Simulation summary

methylated amorphous SiO2 (a model of SiOCH), with 2.8 Si-CH3 and 1.4 OH per nm², carrying the product of C-H* + RuO4 → C-(RuO4·H)*, H2 adsorbed, surface cell area 1.45 nm², p = 10 Pa
functional: transition-state theory on optB88-vdW//r2SCAN+rVV10
remark: not checked against measurements; one patch of a glass that a learned potential made; the slab may have a lower form
common logarithm of the fraction of sites occupied by the intact molecule at equilibrium at 250 °C, disregarding reactions: -8.0

clean Ru(0001), MoCl5 adsorbed on a full inhibitor layer of acetic acid (bound by AcOH → C2H3O2* + ½ H2; 7.6 per nm²), less one molecule per cell,, surface cell area 1.57 nm², p = 10 Pa
functional: transition-state theory on rev-vdW-DF2//r2SCAN+rVV10
remark: not checked against measurements; the adsorbed precursor is ionized, so this holds only at about one per cell; with estimated vibrations
common logarithm of the fraction of sites occupied by the intact molecule at equilibrium at 400 °C, disregarding reactions: -2.7

non-crystalline Si₃N₄ with 4.3 surface NH₂ and 4.3 surface NH per square nanometer, (cyclopentadienyl)tris(dimethylamido)hafnium adsorbed on a full inhibitor layer of butanal (bound by butanal → C4H8O*; 0.9 per nm²), surface cell area 1.16 nm², p = 10 Pa
functional: transition-state theory on ωB97M-V//r2SCAN+rVV10
remark: not checked against measurements; one patch of a glass that a learned potential made; the slab has a lower form; with estimated vibrations
common logarithm of the fraction of sites occupied by the intact molecule at equilibrium at 250 °C, disregarding reactions: -2.9